At the rev-vdW-DF2//r2SCAN+rVV10 level, CF3CH2OH adsorbed on α-cristobalite SiO2(101) with 4.9 single silanols per nm² (coverage 0.61 per nm², intact) (remark: the same calculation in r2SCAN+rVV10 missed its lab check) shows an adsorption energy (negative if bound) of -0.68 eV.